{"formula": "Pr4NS3Cl3", "sg": "P63mc, no. 186", "case": "at 300 K", "xc": "r2SCAN", "lattice thermal conductivity along the a axis [W/(m K)]": 0.50, "lattice thermal conductivity along [010] [W/(m K)]": 0.50, "lattice thermal conductivity along [001] [W/(m K)]": 0.90}
{"formula": "Zn2Ge2AsP3", "sg": "C2, no. 5", "case": "at 600 K", "xc": "r2SCAN", "lattice thermal conductivity along the a axis [W/(m K)]": 12, "lattice thermal conductivity along [010] [W/(m K)]": 12, "lattice thermal conductivity along [001] [W/(m K)]": 13}
{"formula": "thulium monosilicate", "sg": "P21/c, no. 14", "case": "at 600 K", "xc": "r2SCAN", "κ_L [W/(m K)]": 2.1, "κ_L (isotopically pure) [W/(m K)]": 2.1, "lattice thermal conductivity of a polycrystal with 100 nm grains [W/(m K)]": 1.8, "phonon thermal diffusivity D_ph [mm²/s]": 0.68, "volumetric specific heat at constant volume [MJ/(m³ K)]": 3.09, "anharmonic phonon linewidth as a percentage of phonon frequency (weighted by heat capacity)": 4.2}
{"formula": "MgHgSi2P4", "sg": "I-4, no. 82", "case": "at 600 K", "xc": "r2SCAN", "lattice thermal conductivity along the a axis [W/(m K)]": 3.2, "lattice thermal conductivity along [010] [W/(m K)]": 3.2, "lattice thermal conductivity along [001] [W/(m K)]": 2.9}